Simulation summary

| crystal | symmetry | system | theory | quadrupole coupling constant C_Q(²⁷Al) [MHz] | integrated spin magnetization in the atom's Voronoi volume [electrons] |
|---|---|---|---|---|---|
| α-Al2O3 | #167 | zirconium–zirconium complex (Zr_Al–Zr_Al), charge -1, spin 1/2, about Ci symmetry, nucleus: Al with 6 O at 1.85 to 2.00 Å, 2.91 Å from the atom with the most spin, mean of 2 alike | PBEsol on HSE06 geometries | 2.53 | 0.003 |
| wurtzite AlN | P63mc | Pd on Al's site, charge 0, spin 3/2, about C3v symmetry, nucleus: Al with 4 N at 1.89 to 1.91 Å, 4.98 Å from the atom with the most spin | PBEsol on HSE06 geometries | 2.32 | 0.004 |